Computed values

NiCuRb2Cl6 in P-3m1 by GGA-PBEsol -> net magnetization 0.20 μB per atom
orthorhombic VCaO3, under an applied pressure of 2 GPa by GGA-PBEsol -> net magnetization 0.05 μB per atom